clean α-Al2O3(1-102) slab, C atom (bonded to 3 H and Si; one of 3 alike) of intact adsorbed SiMe3Cl, surface coverage 0.82 nm⁻²
functional: HSE06 ΔSCF on r2SCAN+rVV10 geometries
remark: its lab check passed, but had no case like this; at best metastable, as a reacted form is lower
EB(C 1s) (adsorbate-free surface E_vac = 0, calibrated to one experimental line): 289.82 eV

bare Ta(110), C atom (in C2H5N; bonded to 2 H and N, and to 2 Ta of the surface) of reacted SiMe2(NMe2)2 (split into C4H12NSi (on Ta), C2H5N (on Ta) and H (on Ta)), coverage 0.81 per nm²
functional: PBEsol ΔSCF on r2SCAN+rVV10 geometries
remark: its lab check passed, but had no case like this; other products may be lower
EB(C 1s) (EF = 0, calibrated to one experimental line): 284.93 eV

bare Ge(100) in the p(2×2) buckled-dimer reconstruction, C atom (in C8H24N4Ta; bonded to 3 H and N; one of 8 alike) of the adsorbed product of the step Ta(NMe2)5 → Ta(NMe2)4* + NMe2*, surface coverage 0.78 nm⁻²
functional: HSE06 ΔSCF on r2SCAN+rVV10 geometries
remark: its lab check passed, but had no case like this; the product may have lower forms
EB(C 1s) (adsorbate-free surface E_vac = 0, calibrated to one experimental line): 290.80 eV

adsorbate-free β-Si3N4(0001), C atom (in C8H19N2Si; bonded to 3 H and C; one of 6 alike) of reacted SiH2(NHtBu)2 (split into C8H19N2Si (on N and Si), H (on Si) and 2 × H (on N)), surface coverage 0.67 nm⁻²
functional: PBEsol ΔSCF on r2SCAN+rVV10 geometries
remark: its lab check passed, but had no case like this; the surface is metastable, as it has a lower form; other products may be lower
EB(C 1s) (adsorbate-free surface E_vac = 0, calibrated to one experimental line): 289.86 eV